Calculated properties

Calculations on AsH4Br (P4/nmm) (lattice fixed to that of PH4Br) with HSE06+D3 yield a calculated band gap of 5.12 eV.

With HSE06+D3, we obtain for C16H4Br4N4 (P-1) a calculated band gap of 2.28 eV.

Calculations on CTe2 (Pbcn) (at 2 GPa) with mTASK yield a calculated band gap of 0.48 eV.

Calculations on Nb2TaIrO8 (Imm2) with PBEsol+DMFT yield a calculated band gap of 0.00 eV.